Simulation summary

Formula	Case	Method	Remark	Result
vacuum-separated HfO₂ (101) slab containing 5 cation planes and constructed from the tetragonal structure (space group P42/nmc)	Miller indices referred to a 3.6 × 3.6 × 5.2 Å cell, 1 HF adsorbed per 45 Å² surface cell on each side	LDA on r²SCAN+rVV10 geometries	not checked against measurements	specific surface energy (mean of both faces, relative to the crystal and free HF at 0 K) 0.5 J/m²; relative energy (references: bulk monoclinic P21/c and free HF, 0 K) 265.7 meV per cation; energy of the uncleaved crystal above the bulk monoclinic phase (space group P21/c) 114.6 meV per cation; mean HF uptake energy per molecule, relative to the adsorbate-free film (negative if downhill) -2.610 eV
c-ZrO₂ (100) slab in vacuum (Fm-3m, 8 cation layers)	symmetry-restricted, without adsorbates	HSE06 on r²SCAN+rVV10 geometries	not checked against measurements; keeps its phase only while its symmetry is held	specific surface energy (mean of both faces) 2.3 J/m²; ΔE vs. bulk monoclinic (P21/c) 629.7 meV per cation; absolute electrostatic potential energy difference between the vacuum regions on either side of the slab 0.00 eV
M-phase (P21/c) Hf₀.₅Zr₀.₅O₂ (1̄11) film with 5 layers of metal ions and vacuum on both sides	Hf and Zr alternating plane by plane, 4 surface O swapped for 2 F apiece on each side of a cell of area 44 Å²	r²SCAN on r²SCAN+rVV10 geometries	not checked against measurements	specific surface energy (mean of both faces, relative to the crystal and free HF and H2O at 0 K) -1.2 J/m²; formation energy relative to bulk monoclinic P21/c and gas-phase HF and H₂O at 0 K -323.4 meV per cation; ΔE per O → 2 F exchange vs. the bare slab (HF in, H₂O out, negative if favorable) -1.629 eV; absolute electrostatic potential energy difference between the vacuum regions on either side of the slab 0.05 eV